Q: What does r²SCAN give for the (110) surface of NdIO5 (C2/c) (remark: may be polar)?
A: The specific surface energy is 0.90 J/m2.